Computed values

At the rev-vdW-DF2 level, the transition state for diffusion of N into the Si/Ti-terminated C54-TiSi2(131) surface (axes a < b < c, the most weakly bound atom of an adsorbed layer of 5.4 N atoms/nm² (4 per cell), with the others left on the surface, between its most stable site up to 2.15 Å deep and that 2.15 to 4.3 Å deep) shows a vibrational frequency of N in the fixed host (lower of two modes across the path) of 334 cm⁻¹ and a vibrational frequency of N in the fixed host (higher of two modes across the path) of 823 cm⁻¹.